Relaxed structures from a DFT study of C on Ta's site in Ta2O5 (C2/c)

They can include metastable forms and reference structures, such as a clean host or a free molecule. Learned potentials proposed many of the starting structures, and made any amorphous part.

A periodic cell (CO50Ta19, charge +1), relaxed in r2SCAN with forces of up to 0.52 eV/Å left:
70
Lattice="6.4114 -7.3006 0.0282 -7.7548 -2.4335 5.341 -5.068 -7.3006 -5.3974" pbc="T T T"
Ta -0.802 -13.334 -4.121
Ta -3.619 -10.858 -4.059
O -5.287 -6.612 -3.658
O -1.759 -14.888 -3.392
O -1.791 -10.053 -3.425
O -4.311 -9.444 -2.873
C -4.427 -6.06 -2.888
O 2.067 -12.072 -2.787
O -0.811 -12.355 -2.573
O -7.118 -9.98 -2.593
O -0.836 -7.56 -2.516
O -3.287 -11.744 -2.087
O 3.13 -9.435 -2.06
O -3.638 -6.783 -2.128
Ta -7.913 -8.535 -1.507
Ta -1.339 -5.948 -1.521
Ta -1.396 -10.835 -1.437
O 0.385 -10.176 -1.378
Ta -4.161 -13.187 -1.335
O -6.011 -12.746 -1.307
O -6.157 -7.812 -1.336
Ta 2.179 -6.07 -1.271
O 0.401 -5.309 -1.296
Ta -4.418 -8.598 -1.217
Ta 2.144 -10.89 -1.129
O -2.51 -9.334 -0.779
O -2.555 -14.262 -0.71
O -8.839 -11.815 -0.727
O 3.98 -6.927 -0.677
O -2.437 -4.473 -0.706
O 1.406 -2.708 -0.262
O -5.043 -10.098 -0.219
O -4.967 -5.115 -0.189
O -10.562 -9.129 -0.074
O 1.466 -7.514 -0.147
O -7.779 -14.36 0.08
O -1.497 -11.856 0.062
O -7.928 -9.485 0.097
O -1.533 -6.973 0.053
O -1.432 -2.128 0.106
O -4.016 -12.598 0.631
O -4.009 -7.643 0.605
O -3.949 -2.741 0.586
O 2.511 -5.163 0.702
O -10.436 -10.295 0.782
O -0.382 -9.186 1.228
Ta -2.178 -8.423 1.183
Ta -8.528 -6.138 1.212
Ta -2.049 -3.651 1.231
O -6.719 -11.719 1.339
Ta -8.467 -10.968 1.251
O -6.73 -6.769 1.288
O -0.299 -4.373 1.34
Ta -4.958 -10.994 1.435
Ta 1.363 -8.499 1.424
Ta -5.012 -5.967 1.486
O -3.175 -10.048 1.932
O -3.085 -5.167 1.98
O -9.384 -7.569 2.058
O -5.668 -9.476 2.504
O -5.622 -4.512 2.509
O 0.753 -7.071 2.627
O -8.51 -5.063 2.72
O -2.109 -7.531 2.78
O -4.53 -2.145 3.109
O -4.591 -6.936 3.329
Ta -2.753 -10.92 3.876
Ta -2.755 -6.035 3.935
O -1.033 -10.198 3.954
Ta -5.636 -3.477 4.188

A periodic cell (CO50Ta19, charge +2, atomic moments summing to 0.9 μB), relaxed in r2SCAN with forces of up to 0.49 eV/Å left:
70
Lattice="6.4114 -7.3006 0.0282 -7.7548 -2.4335 5.341 -5.068 -7.3006 -5.3974" pbc="T T T"
Ta -0.792 -13.325 -4.134
Ta -3.604 -10.868 -4.064
O -5.291 -6.602 -3.635
O -1.755 -14.895 -3.38
O -1.786 -10.04 -3.439
O -4.299 -9.42 -2.905
C -4.437 -6.043 -2.861
O 2.05 -12.059 -2.758
O -0.814 -12.352 -2.581
O -7.126 -9.982 -2.585
O -0.879 -7.563 -2.566
O -3.285 -11.728 -2.094
O -3.639 -6.771 -2.114
O 3.14 -9.425 -2.047
Ta -7.866 -8.51 -1.514
Ta -1.355 -5.963 -1.548
Ta -1.383 -10.837 -1.45
O 0.392 -10.171 -1.361
Ta -4.161 -13.168 -1.335
O -6.018 -12.745 -1.309
O -6.121 -7.799 -1.312
Ta 2.168 -6.065 -1.274
O 0.389 -5.329 -1.31
Ta -4.385 -8.621 -1.241
Ta 2.156 -10.866 -1.109
O -2.501 -9.333 -0.773
O -2.581 -14.285 -0.702
O -8.848 -11.811 -0.711
O 3.982 -6.935 -0.671
O -2.437 -4.478 -0.694
O 1.418 -2.692 -0.258
O -5.039 -10.107 -0.235
O -4.967 -5.115 -0.181
O 1.471 -7.52 -0.136
O -1.503 -11.865 0.047
O -10.825 -9.089 0.044
O -1.532 -6.989 0.045
O -7.773 -14.361 0.079
O -7.971 -9.464 0.093
O -1.421 -2.135 0.123
O -4.016 -12.59 0.632
O -4.004 -7.652 0.613
O -3.946 -2.745 0.625
O -10.484 -10.2 0.7
O 2.512 -5.166 0.695
Ta -8.406 -10.997 1.214
Ta -2.115 -8.438 1.18
Ta -8.529 -6.126 1.214
Ta -2.042 -3.671 1.242
O -0.346 -9.199 1.261
O -6.73 -6.775 1.283
O -0.288 -4.372 1.35
O -6.701 -11.71 1.371
Ta -4.907 -10.963 1.434
Ta 1.4 -8.472 1.443
Ta -4.976 -6.074 1.414
O -3.166 -10.05 1.92
O -3.097 -5.176 1.985
O -9.401 -7.558 2.051
O -5.663 -9.471 2.499
O -5.627 -4.556 2.489
O 0.755 -7.057 2.629
O -8.509 -5.059 2.723
O -2.106 -7.536 2.777
O -4.551 -2.118 3.213
O -4.594 -6.942 3.332
Ta -2.761 -10.93 3.902
O -1.031 -10.199 3.94
Ta -2.754 -6.047 3.918
Ta -5.651 -3.558 4.045

A periodic cell (CO120Ta47, charge +1), relaxed in r2SCAN with forces of up to 0.14 eV/Å left:
168
Lattice="-12.8228 0 -0.0563 -3.7247 7.3006 -10.7666 -3.7247 -7.3006 -10.7666" pbc="T T T"
O -7.657 0.654 -19.783
O -10.537 -0.34 -19.552
O -13.054 0.314 -19.014
C -6.808 1.208 -19.002
O -16.072 -0.285 -18.703
O -18.841 0.49 -18.305
O -12.084 -2.075 -18.177
Ta -16.581 1.323 -17.709
Ta -10.258 -1.207 -17.585
O -8.481 -0.531 -17.463
O -14.847 1.98 -17.485
Ta -6.767 -1.375 -17.352
Ta -13.044 1.286 -17.433
O -17.704 -2.098 -16.925
O -11.263 0.366 -16.873
O -17.674 2.785 -16.881
O -13.793 -0.248 -16.404
O -7.425 -2.809 -16.305
O -7.371 2.152 -16.313
O -16.751 0.272 -16.133
O -10.242 -2.17 -16.02
O -10.217 2.735 -16.042
O -12.758 -2.755 -15.508
O -6.39 -0.386 -15.495
O -12.733 2.127 -15.503
Ta -17.318 -1.193 -14.988
Ta -10.917 -3.675 -14.912
O -15.544 -1.917 -14.882
Ta -10.947 1.261 -14.908
Ta -17.281 3.592 -14.945
O -9.14 -4.389 -14.774
Ta -13.774 -1.186 -14.843
O -9.16 0.515 -14.835
O -15.523 2.92 -14.828
Ta -7.354 -3.732 -14.663
Ta -7.387 1.177 -14.739
Ta -13.79 3.764 -14.68
O -5.504 -2.794 -14.154
O -11.929 -0.324 -14.197
O -5.515 2.074 -14.172
O -11.905 4.55 -14.161
O -14.428 0.286 -13.681
O -8.011 -2.167 -13.631
O -8.022 2.691 -13.619
O -14.424 5.186 -13.611
O -14.457 -4.678 -13.531
O -17.328 -5.158 -13.394
O -10.922 -2.67 -13.362
O -17.318 -0.268 -13.396
O -17.369 4.566 -13.389
O -10.903 2.182 -13.325
O -13.432 -2.042 -12.889
O -7.008 -4.535 -12.767
O -6.995 0.339 -12.807
O -13.408 2.785 -12.806
O -7.042 5.211 -12.803
Ta -11.492 -1.135 -12.258
Ta -11.621 -6.133 -12.226
Ta -5.113 -3.643 -12.228
Ta -5.16 1.248 -12.222
O -16.203 1.929 -12.174
Ta -11.589 3.695 -12.203
Ta -5.21 6.068 -12.212
O -9.839 -5.385 -12.104
Ta -14.283 -3.493 -12.121
O -16.146 -3.037 -12.1
Ta -7.968 -1.213 -12.053
O -9.741 -0.46 -12.122
Ta -14.42 1.232 -12.099
O -9.804 4.38 -12.125
Ta -8.061 -6.071 -12.015
Ta -8.041 3.652 -12.045
Ta -14.472 6.217 -11.932
O -12.681 -4.557 -11.482
O -6.151 -2.109 -11.479
O -12.583 0.363 -11.518
O -6.185 2.778 -11.472
O -12.587 5.221 -11.458
O -8.672 -2.714 -10.961
O -15.08 -0.312 -10.998
O -15.134 4.558 -10.998
O -8.7 2.156 -10.932
O -8.698 7.038 -10.917
O -14.326 -6.721 -10.803
O -5.096 -4.652 -10.661
O -11.627 -2.155 -10.743
O -5.162 0.266 -10.657
O -11.652 -7.071 -10.634
O -11.586 2.711 -10.641
O -5.169 5.137 -10.62
O -7.634 -5.207 -10.077
O -14.149 -2.88 -10.15
O -7.664 -0.351 -10.109
O -14.1 2.058 -10.139
O -7.682 4.528 -10.107
O -14.175 6.71 -9.951
Ta -12.255 1.192 -9.558
Ta -5.858 -6.055 -9.529
O -10.452 -4.347 -9.482
Ta -12.256 -3.687 -9.539
Ta -5.825 -1.217 -9.519
O -10.48 0.481 -9.461
Ta -5.847 3.63 -9.517
Ta -12.213 6.007 -9.49
Ta -8.699 -3.62 -9.357
O -4.058 -1.958 -9.444
Ta -15.118 -1.239 -9.409
Ta -8.7 1.187 -9.362
O -4.08 2.901 -9.434
Ta -15.128 3.61 -9.435
O -10.429 5.349 -9.413
Ta -8.665 6.078 -9.333
O -6.842 -2.76 -8.793
O -13.287 -0.359 -8.827
O -6.866 2.083 -8.787
O -13.28 4.487 -8.822
O -13.106 -5.134 -8.695
O -9.361 -2.133 -8.27
O -3.013 -4.81 -8.157
O -2.971 0.237 -8.234
O -9.37 2.692 -8.246
O -2.978 5.079 -8.213
O -5.877 -5.111 -7.964
O -12.209 -2.631 -8.018
O -12.262 2.139 -7.974
O -5.828 -0.262 -7.948
O -5.862 4.591 -7.944
O -14.766 -2.158 -7.496
O -14.77 2.75 -7.451
O -8.336 -4.469 -7.423
O -8.345 0.349 -7.424
Ta -12.902 -1.2 -6.878
Ta -12.937 3.635 -6.872
Ta -6.513 -3.592 -6.83
O -4.703 -2.93 -6.789
O -11.15 -0.462 -6.757
Ta -6.517 1.247 -6.839
O -4.736 1.941 -6.752
O -11.17 4.368 -6.792
Ta -9.38 -1.185 -6.669
Ta -2.968 1.223 -6.668
Ta -9.39 3.657 -6.677
Ta -2.944 -3.578 -6.531
O -7.519 -2.064 -6.104
O -13.957 0.328 -6.14
O -7.529 2.79 -6.093
O -10.033 -2.674 -5.563
O -3.641 -0.278 -5.54
O -10.039 2.198 -5.541
O -12.952 -2.18 -5.314
O -6.499 0.289 -5.263
O -12.943 2.691 -5.293
O -8.998 -0.322 -4.778
O -2.654 -2.792 -4.744
O -2.625 2.06 -4.703
Ta -7.179 -1.209 -4.151
Ta -13.603 1.168 -4.196
O -5.414 -1.945 -4.082
O -11.824 0.477 -4.112
Ta -10.055 1.18 -3.98
Ta -3.662 -1.197 -3.946
O -1.812 -0.364 -3.399
O -8.208 2.112 -3.392
O -4.319 0.287 -2.842
O -7.111 -0.263 -2.567
O -9.587 0.261 -2.227
O -12.553 -0.536 -1.458
O -2.456 0.337 -0.677

A periodic cell (CO50Ta19, charge +1), relaxed in HSE06 with forces of up to 0.37 eV/Å left:
70
Lattice="6.4114 -7.3006 0.0282 -7.7548 -2.4335 5.341 -5.068 -7.3006 -5.3974" pbc="T T T"
Ta -0.812 -13.322 -4.118
Ta -3.614 -10.849 -4.052
O -5.297 -6.594 -3.65
O -1.758 -14.874 -3.384
O -1.788 -10.047 -3.418
O -4.297 -9.453 -2.854
C -4.442 -6.059 -2.879
O 2.065 -12.089 -2.761
O -0.826 -12.346 -2.583
O -7.134 -9.969 -2.618
O -0.855 -7.547 -2.55
O -3.29 -11.754 -2.091
O 3.128 -9.445 -2.063
O -3.662 -6.789 -2.135
Ta -7.923 -8.539 -1.515
Ta -1.336 -5.95 -1.529
Ta -1.398 -10.835 -1.438
O 0.386 -10.204 -1.369
Ta -4.154 -13.189 -1.332
O -6.005 -12.778 -1.304
O -6.164 -7.847 -1.335
Ta 2.19 -6.077 -1.266
O 0.403 -5.341 -1.298
Ta -4.421 -8.604 -1.21
Ta 2.147 -10.893 -1.116
O -2.51 -9.346 -0.769
O -2.559 -14.265 -0.699
O -8.829 -11.829 -0.721
O 3.984 -6.93 -0.669
O -2.436 -4.479 -0.701
O -5.029 -10.096 -0.202
O -4.951 -5.104 -0.162
O 1.42 -2.702 -0.243
O -10.568 -9.153 -0.084
O 1.485 -7.504 -0.127
O -1.507 -11.857 0.042
O -1.549 -6.983 0.026
O -7.789 -14.37 0.064
O -7.942 -9.495 0.074
O -1.446 -2.137 0.084
O -4.015 -12.593 0.624
O -4.009 -7.645 0.597
O -3.954 -2.735 0.579
O -10.428 -10.304 0.748
O 2.513 -5.156 0.701
Ta -8.467 -10.97 1.237
O -0.378 -9.151 1.231
Ta -2.183 -8.413 1.171
Ta -8.528 -6.124 1.209
Ta -2.051 -3.649 1.225
O -6.715 -11.683 1.346
O -6.73 -6.735 1.29
O -0.299 -4.341 1.335
Ta -4.947 -10.989 1.444
Ta 1.363 -8.484 1.431
Ta -5.006 -5.962 1.498
O -3.176 -10.04 1.941
O -3.075 -5.161 1.989
O -9.364 -7.546 2.068
O -5.652 -9.483 2.524
O -5.603 -4.526 2.526
O 0.767 -7.072 2.643
O -8.522 -5.046 2.701
O -2.121 -7.522 2.757
O -4.534 -2.146 3.102
O -4.589 -6.944 3.325
Ta -2.756 -10.922 3.875
Ta -2.752 -6.044 3.932
O -1.029 -10.226 3.958
Ta -5.634 -3.482 4.187

A periodic cell (CO50Ta19, charge +1), relaxed in DD-RSH-CAM with forces of up to 0.35 eV/Å left:
70
Lattice="6.4114 -7.3006 0.0282 -7.7548 -2.4335 5.341 -5.068 -7.3006 -5.3974" pbc="T T T"
Ta -0.824 -13.311 -4.117
Ta -3.61 -10.843 -4.038
O -5.322 -6.578 -3.623
O -1.761 -14.861 -3.373
O -1.785 -10.036 -3.415
C -4.468 -6.059 -2.853
O -4.283 -9.46 -2.838
O 2.05 -12.105 -2.726
O -0.838 -12.332 -2.595
O -7.152 -9.955 -2.643
O -0.879 -7.528 -2.579
O -3.29 -11.757 -2.096
O 3.128 -9.455 -2.071
O -3.696 -6.798 -2.13
Ta -7.932 -8.542 -1.527
Ta -1.33 -5.95 -1.537
Ta -1.396 -10.831 -1.448
O 0.388 -10.227 -1.364
Ta -4.143 -13.185 -1.331
O -5.999 -12.812 -1.298
O -6.169 -7.884 -1.33
Ta 2.198 -6.083 -1.259
O 0.407 -5.373 -1.297
Ta -4.424 -8.611 -1.204
Ta 2.153 -10.892 -1.104
O -2.508 -9.356 -0.76
O -2.562 -14.269 -0.691
O -8.815 -11.848 -0.714
O 3.984 -6.937 -0.663
O -2.436 -4.486 -0.696
O -5.014 -10.09 -0.184
O 1.435 -2.706 -0.226
O -10.571 -9.178 -0.092
O 1.503 -7.496 -0.11
O -4.931 -5.094 -0.138
O -7.801 -14.383 0.049
O -1.512 -11.859 0.02
O -7.962 -9.504 0.048
O -1.563 -6.993 0.002
O -1.461 -2.149 0.061
O -4.007 -12.577 0.616
O -4.006 -7.648 0.589
O -3.956 -2.726 0.574
O -10.412 -10.317 0.726
O 2.513 -5.148 0.696
Ta -8.464 -10.965 1.224
O -0.377 -9.118 1.231
Ta -2.186 -8.409 1.156
Ta -8.523 -6.105 1.2
Ta -2.052 -3.648 1.22
O -6.726 -6.701 1.287
O -0.299 -4.309 1.333
O -6.711 -11.646 1.35
Ta 1.362 -8.475 1.44
Ta -4.937 -10.984 1.454
Ta -4.999 -5.966 1.501
O -3.178 -10.029 1.951
O -3.07 -5.156 1.996
O -9.349 -7.515 2.084
O -5.635 -9.491 2.544
O -5.585 -4.539 2.531
O 0.783 -7.07 2.65
O -2.133 -7.515 2.733
O -8.531 -5.023 2.678
O -4.54 -2.147 3.099
O -4.586 -6.954 3.318
Ta -2.758 -10.923 3.869
Ta -2.746 -6.054 3.924
O -1.026 -10.261 3.966
Ta -5.634 -3.502 4.184
